{"formula": "LaOBiSeS", "case": "nanosheet", "xc": "HSEsol", "ionization potential [eV]": 5.61}
{"formula": "CdPbSTe", "sg": "R3m, No. 160", "case": "(11-20) surface plane, slab thickness = 8.4 Å", "xc": "DFT-PBEsol", "ionization potential [eV]": 4.83}
{"formula": "MgS2", "sg": "R-3m, No. 166", "case": "(11-20) surface plane, slab thickness = 21.9 Å", "xc": "DFT-r2SCAN", "ionization potential [eV]": 5.32}
{"formula": "chalcopyrite silver aluminum selenide", "sg": "I-42d, No. 122", "case": "(110) surface plane, slab thickness = 6.4 Å", "xc": "DFT-r2SCAN", "ionization potential [eV]": 6.10}
{"formula": "MgCdF4", "sg": "Cmmm", "case": "(100) surface, 13.9 Å film", "xc": "HSE06@PBE", "ionization potential [eV]": 9.89}
{"formula": "vacancy-ordered double perovskite cesium tin(IV) iodide", "case": "(111) surface plane, slab thickness = 20.0 Å", "xc": "DFT-r2SCAN", "ionization potential [eV]": 5.84, "measured": "Cs2SnI6 (Fm-3m): ionisation energy 5.92 eV (approximate value, X-ray photoelectron spectroscopy)"}
{"formula": "GeSi2N4", "sg": "P2_1/m, No. 11", "case": "(100) surface plane, slab thickness = 13.5 Å", "xc": "DFT (LDA)", "ionization potential [eV]": 7.37}
{"formula": "1T-hafnium disulfide", "case": "nanosheet, 1L", "xc": "optB86b-vdW", "ionization potential [eV]": 6.51}
{"formula": "KYS2", "sg": "R-3m, No. 166", "case": "(11-20) surface plane, slab thickness = 6.1 Å", "xc": "HSE06@PBE", "ionization potential [eV]": 4.96}
{"formula": "V2O5 (vanadium pentoxide)", "case": "(010) slab, ca. 12 Å thick", "xc": "r2SCAN+rVV10", "ionization potential [eV]": 6.96}
{"formula": "Na3Ag2Cl5", "sg": "Immm", "case": "(010) surface, 11.0 Å film", "xc": "DFT-PBEsol", "ionization potential [eV]": 5.18}
{"formula": "BiSb", "sg": "P21/m", "case": "(010) surface, 4.5 Å film", "xc": "DFT-PBE", "ionization potential [eV]": 4.23}